Computed values

Q: What does r2SCAN+rVV10 give for Ag3TaSe4 (P-43m)?
A: The Pugh's ductility index (B/G) is 2.49, the longitudinal acoustic velocity is 2.49 km s⁻¹, the shear wave velocity is 1.27 km s⁻¹, the average sound speed v_avg is 1.43 km s⁻¹, the Θ_D is 138 K and the minimal lattice thermal conductivity (k_min) is 0.30 W/(m·K).

Task: estimate the r2SCAN result for Zr₂CoCuGe₂ (P3m1) (remark: metallic, and in good metals electrons carry most of the heat).
Answer: Pugh's ductility index (B/G) 1.69, longitudinal acoustic velocity 5.85 km s⁻¹, shear wave velocity 3.36 km s⁻¹, average sound speed v_avg 3.74 km s⁻¹, Θ_D 441 K and minimal lattice thermal conductivity (k_min) 1.1 W/(m·K)

Q: What does r2SCAN give for CaScAgSn (F-43m) (remark: metallic, and in good metals electrons carry most of the heat)?
A: The Pugh's ductility index (B/G) is 2.05, the longitudinal acoustic velocity is 4.29 km s⁻¹, the shear wave velocity is 2.34 km s⁻¹, the average sound speed v_avg is 2.61 km s⁻¹, the Θ_D is 271 K and the minimal lattice thermal conductivity (k_min) is 0.61 W/(m·K).

Task: estimate the r2SCAN result for Pd3AgZn (C2/m) (remark: metallic, and in good metals electrons carry most of the heat).
Answer: Pugh's ductility index (B/G) 3.58, longitudinal acoustic velocity 4.37 km s⁻¹, shear wave velocity 1.97 km s⁻¹, average sound speed v_avg 2.22 km s⁻¹, Θ_D 268 K and minimal lattice thermal conductivity (k_min) 0.76 W/(m·K)